## Ti2WCu (space group P4/mmm)
BEEF-vdW results
density of electronic states g(E) within roughly 0.4 eV on either side of the Fermi level: 1.012 states/eV per atom

## O₇Ta₂Th (space group C2/m), nitrogen at the oxygen position (site 1 of 7), 1/28 substitution
DFT (PBEsol) results
computed gap between the highest occupied and lowest unoccupied levels: 0.793 eV

## AlBiO₃ (0 0 1) (space group Pcca), 9.8 Å slab
r²SCAN+D4 results
ionization potential: 5.5 eV

## MgO₈Zn₇ (space group Cm), neutral zinc vacancy defect (site 6 of 7), supercell size: 32 atoms, reference: pure elements
r²SCAN+rVV10 results
remark: doubtful: it includes the strain energy of another functional's geometry
defect formation enthalpy ΔHf: 6.2 eV

## IrNi (space group R-3m), (10-10) surface, 4.6 Å film
DFT (PBEsol) results
surface formation energy: 2.9 J/m²

## TaW2Mo (space group P4mm), (110) surface, 6.7 Å film
r²SCAN+D3(BJ)-ATM results
density of electronic states g(E) within roughly 0.2 eV on either side of the Fermi level: 0.930 states/eV per atom

## O₆PtRa₂Sc (space group Fm3̄m), neutral oxygen vacancy defect, supercell size: 40 atoms, reference: pure elements
r2SCAN meta-GGA results
defect formation enthalpy ΔHf: 2.5 eV

## F₃InTl (space group I4/mmm)
DFT (PBEsol) results
C44: -4.17 GPa

## In₂O₅Zn₂ (space group R3m)
r2SCAN meta-GGA results
cell parameter a: 3.433 Å
unit cell dimension c: 34.10 Å

## Cu₄P₂Sc (112̄0) (space group R3̄m), 7.8 Å slab
r²SCAN+rVV10 results
surface formation energy: 1.4 J/m²

## NbRh (space group Pmma), platinum at the rhodium position (site 2 of 2), 1/12 substitution
BEEF-vdW results
density of electronic states g(E) within roughly 0.4 eV on either side of the Fermi level: 0.886 states/eV per atom

## Mo₂SeTe₃ (space group Cm), free-standing 2D crystal, 2-layer stack
rVV10 results
conduction-band effective mass: 0.75 m_e

## Co₂HfSi₂ (space group I4/mmm), lithium at the hafnium position, 1/5 substitution
vdW-DF-C09 results
remark: doubtful: it includes the strain energy of another functional's geometry
substitution energy: 2.3 eV

## F₆InMoZn (space group P312), neutral interstitial hydrogen atom, 27-atom supercell
RS-DDH results
computed gap between the highest occupied and lowest unoccupied levels: 4.463 eV
net magnetic moment of the simulation cell (spin only): 8 Bohr magnetons
largest local spin magnetic moment μ_spin: 2.013 Bohr magnetons

## GeO₂, (001) surface slab, ≈10-Å-thick layer
r2SCAN meta-GGA results
ionization potential: 8.0 eV

## Mg₂N₂Zn (space group C2/m)
DFT (PBEsol) results
lowest zone-center optical phonon frequency (negative if imaginary): 106.8 cm⁻¹

## Al₄AuCaGe₂ (space group R3̄m), neutral interstitial carbon atom, 32-atom supercell
DFT (PBEsol) results
density of electronic states g(E) within roughly 0.4 eV on either side of the Fermi level: 0.245 states/eV per atom

## CoNiCu3Al5 (space group P4mm)
HSE06 hybrid DFT results
computed electronic band gap: 0.0 eV

## CuHf₂Si₄ (space group Cmcm)
HSE06 hybrid DFT results
computed electronic band gap: 0.0 eV

## Au2Al, (110) film, about 8 Å thick, with Ga for the outermost Al
DFT-LDA results
workfunction: 4.8 eV

## S₃Sc₂ (0 1 0) (space group Fddd), 10.3 Å slab
DFT-LDA results
remark: doubtful: it includes the strain energy of another functional's geometry
surface formation energy: 0.7 J/m²

## CaCuSn (space group Pnma), Pb substituting for Sn, 1 in 8
r²SCAN+SOC results
density of electronic states g(E) within roughly 0.4 eV on either side of the Fermi level: 0.401 states/eV per atom

## HfVS2Se2 (space group Cm), sheet, 2 layers
DFT-LDA results
magnetization M: 0.2 μB/atom

## Mo₂O₇Y₂ pyrochlore, bismuth at the molybdenum position, 1/8 substitution
DFT (PBEsol) results
density of electronic states g(E) within roughly 0.4 eV on either side of the Fermi level: 0.290 states/eV per atom
spin polarization around the Fermi energy: 59.73 %
net magnetic moment of the simulation cell (spin only): 13 Bohr magnetons
largest local spin magnetic moment μ_spin: 1.399 Bohr magnetons

## Mo₇W₅ (space group P2/m), lead at the molybdenum position (site 4 of 4), 1/14 substitution
optB88-vdW results
remark: doubtful: it includes the strain energy of another functional's geometry
substitution energy: 3.1 eV

## ScTiCu4Al2 (space group Fddd)
r2SCAN meta-GGA results
cell parameter a: 8.592 Å
b-axis length: 8.592 Å
unit cell dimension c: 12.10 Å

## Si₄Sn (space group Imm2), indium at the tin position, 1/10 substitution
PET-MAD-S 1.6 (machine-learned potential) results
substitution energy: 0.3 eV

## MgO₂Sr (space group P3₁21)
rigid-ion Morse (force field) results
GH: 21.07 GPa
aggregate Young's modulus Y (VRH): 58.00 GPa
C11: 118.2 GPa
C12: 79.53 GPa
C13: 56.88 GPa
C33: 95.12 GPa

## AsCoMg (1 1 0) (space group Pnma), 6.7 Å slab
r2SCAN meta-GGA results
remark: doubtful
magnetization M: 0.3 μB/atom

## Cd₆HgTe₇ (space group R3m), neutral cadmium antisite on the tellurium site (site 2 of 7), 42-atom supercell
r2SCAN meta-GGA results
remark: doubtful
net magnetic moment of the simulation cell (spin only): 0.000 Bohr magnetons

## MgNiPdSc (space group F4̄3m), neutral palladium antisite on the scandium site, 32-atom supercell
r2SCAN meta-GGA results
average outward movement of the atoms coordinating the defect site: -0.029 Å
maximum host-atom displacement: 0.069 Å

## RhRuZr₄ (1 0 1) (space group P4/mmm), 6.2 Å slab
HSE06 hybrid DFT results
density of electronic states g(E) within roughly 0.2 eV on either side of the Fermi level: 0.644 states/eV per atom